{"compound": "Td-MoTe₂–1L molybdenum disulfide interface", "method": "r²SCAN+rVV10 with HSE06 band edges", "remark": "this method failed a lab check: a barrier's change between two contacts, against spectra", "electron Schottky barrier [eV]": 0.618, "hole Schottky barrier [eV]": 1.46}
{"compound": "Pd(001) contact on GaN(0001) with N replaced by C at the interface", "system": "1.42×10¹⁴ cm⁻²", "method": "r²SCAN", "remark": "the cell has a built-in field; a lone dopant may differ; an idealized interface; this method failed its lab check on Si and Ge", "Schottky barrier height for electrons, φBn [eV]": 1.32, "p-type Schottky barrier height [eV]": 1.03}
{"compound": "Al3Sc(111) on LaScO3(100) (orthorhombic perovskite structure)", "method": "r²SCAN+rVV10 with HSE06 band edges", "electron Schottky barrier [eV]": 1.89}
{"compound": "tetragonal pentamolybdenum trisilicide (100) deposited on orthorhombic distrontium silicide (100)", "method": "r²SCAN+rVV10 with HSE06 band edges", "remark": "this method failed a lab check: a barrier's change between two metals on one substrate", "electron Schottky barrier [eV]": 0.23, "hole Schottky barrier [eV]": 0.56}
{"compound": "IrGa/germanium(111) metal-semiconductor junction", "method": "r²SCAN with HSE06 band edges", "remark": "this method failed its lab check", "electron Schottky barrier [eV]": 0.75, "hole Schottky barrier [eV]": -0.09}
{"compound": "hexagonal tantalum disilicide (0001) deposited on triclinic magnesium pyrovanadate (001)", "method": "r²SCAN+rVV10 with HSE06 band edges", "remark": "this method failed a lab check: a barrier's change between two metals on one substrate", "electron Schottky barrier [eV]": 0.41, "hole Schottky barrier [eV]": 3.81}
{"compound": "Sn-doped MoSi₂(110)/Si(001) interface (Sn on Si site)", "system": "1.12×10¹⁴ cm⁻²", "method": "HSE06", "remark": "an idealized interface; the same calculation in r2SCAN failed its lab check", "Schottky barrier height for electrons, φBn [eV]": 0.80, "p-type Schottky barrier height [eV]": 0.35}
{"compound": "Y₃Si₅/silicon(001) metal-semiconductor junction, with interfacial Sr", "method": "r²SCAN with HSE06 band edges", "remark": "this method failed its lab check", "electron Schottky barrier [eV]": 0.26, "hole Schottky barrier [eV]": 0.86}
{"compound": "Pt₂Ge/H-terminated diamond(001) metal-semiconductor junction", "method": "r²SCAN with HSE06 band edges", "remark": "this method failed its lab check", "electron Schottky barrier [eV]": 4.92, "hole Schottky barrier [eV]": 0.38}
{"compound": "α-FeSi₂/silicon(110) metal-semiconductor junction, with interfacial Mg", "method": "r²SCAN with HSE06 band edges", "remark": "this method failed its lab check", "electron Schottky barrier [eV]": 0.29, "hole Schottky barrier [eV]": 0.83}
{"compound": "dinickel silicide/silicon(111) metal-semiconductor junction, with interfacial Pt", "method": "r²SCAN with HSE06 band edges", "remark": "this method failed its lab check", "electron Schottky barrier [eV]": 0.36, "hole Schottky barrier [eV]": 0.76}
{"compound": "cobalt(0001)–magnesium oxide (001) interface", "method": "r²SCAN+rVV10 with HSE06 band edges", "electron Schottky barrier [eV]": 3.46}